First-principles data

r²SCAN+rVV10 gives one H2O molecule in x = 1.75 composition of a-SiOₓ modeled by Si40O70 (at one cell's bottleneck, in a ring of 8 Si and 7 O atoms, centred 2.43 Å from the nearest atom of the undisturbed glass, closest contact H to O 1.85 Å) (remark: not checked against measurements; the glass is a bond-switching model) a bottleneck energy of the easiest permeation path through the glass, relative to the permeant in vacuum of -0.05 eV, a diffusion energy barrier ΔE_diff (top of the easiest pathway through the glass, with the lowest-energy site as zero) of 0.58 eV and a zero-point vibrational energy correction to the permeation barrier height of 0.09 eV.
transition-state theory on r²SCAN-D4//PBE0-D3(BJ) with Lindemann falloff gives the gas-phase reaction SiCl(CH3)3 → Si(CH2)(CH3)2 + HCl (remark: the same calculation in ωB97M-V missed its lab check on main-group rates; the saddle lies below the separated products) a base-10 logarithm of the reaction rate constant in s⁻¹ at 300 °C in N2 at 100 Pa of -12.8.
PBEsol gives K on C's site in C (Fd-3m) (charge +1, 2 unpaired electrons) (remark: from a small supercell, whose images affect the defect strongly; rough, as it relaxed to another structure than r2SCAN's; that move may be an artifact of one k-point; rough, as its distortion may be an artifact of one k-point) a smallest eigenvalue of the on-site force-constant matrix of K of 16.0 eV/Å², an on-site force constant of K along the intermediate principal axis of 20.8 eV/Å² and an on-site force constant of K along the stiffest direction of 39.6 eV/Å².
r²SCAN+rVV10 gives the etch step (*O)GeF3 + HCl(g) → *OH + GeClF3(g) (HCl breaking the last Ge-O back bond; once the site has reacted with 2 HF; Ge in place of the reacting Si atom; the site also has a dative bond to *OH) on α-cristobalite SiO2(101) surface with 4.9 single silanols/nm² (1.63 nm² cell) (remark: this method missed its lab check on barriers) an activation energy from the adsorbed state of 0.94 eV, a saddle-point energy relative to the separated-reactant asymptote of 0.52 eV and a backward barrier from the surface-bound products of 1.03 eV.